An Au dopant on a Rh site (site 1 of 2) in Ti$_6$Rh$_7$Al$_{16}$ (No. 225) (1 in 7) was studied in BEEF-vdW, where its density of states within about 0.4 eV of the Fermi energy equals 0.454 states/eV per atom.
Within r²SCAN+SOC, the RuCu$_5$(100) surface (No. 12) (11.5 Å film) (remark: doubtful: it includes the strain energy of another functional's geometry) is found to have a surface energy of 1.80 J m⁻².
Rb$_2$NaMnH$_6$ (No. 164) was studied in r²SCAN+SOC (remark: doubtful), where its hole effective mass (harmonic mean over directions) equals 7.677 m_e.
Within r²SCAN, Mg5ZnGe3O12 (P1) is found to have a Mg–neighbour distance averaged over the 4 closest atoms of 1.954 angstrom.
In$_2$GeS (No. 122) was studied in HSE06, where its E$_{form}$ equals -0.28 eV per atom.
Within HSE06, NaLaRuH6 (F-43m) is found to have a calculated largest gap near E$_F$ of 3.664 eV and a calculated highest occupied to lowest unoccupied eigenvalue gap of 3.664 eV.
the Ni$_4$Cu(110) surface (No. 87) (11.7 Å film) was studied in vdW-DF-cx, where its magnetic moment per atom equals 0.46 μB/atom.
ordered CsK$_{0.5}$Na$_{0.5}$AuAs (No. 6) was studied in SevenNet-l3i5 (machine-learned potential), where its ω$_{max}$(Γ) of the simulation cell equals 218.2 cm^-1.